{"formula": "alpha-AlF3 (01-12), 5-fold coordinated site", "case": "ligand transfer F* + Ga(NMe2)3 → NMe2* + GaF(NMe2)2, which hands NMe2 to a top Al atom (originally bonded to 5 F), A = 1.92 nm² per surface cell", "xc": "r2SCAN+rVV10", "remark": "this method missed its lab check on barriers; a higher saddle may lie on the way; a lower path may exist; other bonds change too; the saddle may be that of another motion", "overall barrier height with desorption, max(Ej − Ei) for state j after state i [eV]": 4.17}
{"formula": "outward diffusion of H at the Ti(0001) surface", "case": "1.9 H atoms/nm², from its most stable site 2.15 to 4.3 Å deep to that up to 2.15 Å deep", "xc": "RPBE on rescaled rev-vdW-DF2 geometries", "remark": "the same calculation in rev-vdW-DF2 missed its lab check; magnetic, but relaxed without spin", "overall activation energy (no ZPE) [eV]": 0.50}